Computed values

MgHgZn2S4 [R3m]
functional: GGA-PBEsol
remark: doubtful
static relative permittivity: 10.4

Rb4Al3GaSi2Ge2 [Imm2]
functional: HSE06
hole effective mass mh* harmonically averaged over directions: 0.141 m0
mixing energy relative to Rb2Ga2SiGe and Rb2Al2SiGe in the P-6m2 structure: 1.892 meV/atom

Mo3Co2Ni [P-6m2], on the lattice of Mo3Ru2Ni
functional: r²SCAN
mean nearest-neighbour (NN) spacing: 2.675 Å
average of the 12 shortest interatomic distances from the Co site: 2.715 Å

Ag2O3 (silver(III) oxide) [Fdd2]
functional: DD-RSH-CAM+SOC
theoretical band gap: 2.23 eV

AgIn5S4Se4 [P-42m]
functional: PET-OMat-S (machine-learned potential)
elastic stiffness c44: 15.86 GPa
Poisson's ratio (Voigt–Reuss–Hill average): 0.278
polycrystalline longitudinal sound velocity: 3.066 km s⁻¹
speed of sound (shear waves, polycrystal): 1.699 km s⁻¹
ΘD (elastic): 184.2 K

Ca2RhNiZn [Imm2], at 3 GPa
functional: HSE06
wavenumber of the lowest-lying optical phonon at the Brillouin zone centre (negative if imaginary): 117.4 cm⁻¹

Ga3AlSb3As [Cm]
functional: r²SCAN
mean atomic volume: 27.3 Å³/atom

BeZn2Ge3As6 [C2]
functional: r²SCAN
density ρ: 5.184 g/cm^3
mean nearest-neighbour (NN) spacing: 2.357 Å
cell parameter a: 12.43 Å
lattice parameter b: 5.569 Å
lattice parameter c: 7.871 Å
∠(a, c) of the conventional cell: 108.4 °